DFT results

At the HSE06 level, Cl_S in Sc4ZnS2 (No. 11) (site fraction 1/8) (remark: doubtful: it includes the strain energy of another functional's geometry) shows a substitution energy of 1.68 eV. At the BEEF-vdW level, Ru_Fe in L12 FePd3 (site fraction 1/8) (remark: doubtful: it includes the strain energy of another functional's geometry) shows a substitution energy of 1.07 eV. At the LDA level, Y_Sc (site 1 of 2) in Sc2GaAl3N6 (No. 99) (site fraction 1/8) (remark: doubtful: it includes the strain energy of another functional's geometry) shows a substitution energy of 1.89 eV. According to PET-MAD-S 1.6 (machine-learned potential), Cl_Se (next to 1 Ca and 5 La) in CaLa4Se5 (No. 87) (site fraction 1/15) has a substitution energy of 0.96 eV.